r2SCAN predicts that alpha-Zn3(BO3)(PO4) (for T = 600 K) has a median free path ℓ of the phonons that carry heat of 3.3 nm, a median speed of heat-carrying phonons of 2.4 km s⁻¹ and a thermal-conductivity-weighted median phonon lifetime of 1.2 ps.

r²SCAN+rVV10 gives NaLi2AcBi2 in P-3m1, #164 (for T = 300 K) a median free path ℓ of the phonons that carry heat of 69 nm, a median speed of heat-carrying phonons of 1.6 km s⁻¹ and a thermal-conductivity-weighted median phonon lifetime of 40 ps.